one adsorbed Ag atom on a (110)-oriented Mo substrate compressed by 1.5% along both in-plane directions was studied in r²SCAN+rVV10 (remark: this method missed its lab check on metal adatoms), where its adatom adsorption energy E_ads (gas-phase atom as zero, negative if bound) equals -3.084 eV. a magnesium adatom on copper (110) was studied in DFT-PBEsol (remark: the same calculation in r2SCAN+rVV10 missed its lab check on metal adatoms), where its adatom adsorption energy E_ads (gas-phase atom as zero, negative if bound) equals -2.200 eV. Within RPBE, Na/TaC(100) (single adatom, bare surface) (remark: the same calculation in r2SCAN+rVV10 missed its lab check on metal adatoms; the program warned about an electronic state) is found to have an adatom adsorption energy E_ads (gas-phase atom as zero, negative if bound) of -0.924 eV. Within RPBE, a single Fe adatom on Pt(111) (remark: the same calculation in r2SCAN+rVV10 missed its lab check on metal adatoms) is found to have an adatom adsorption energy E_ads (gas-phase atom as zero, negative if bound) of -3.896 eV.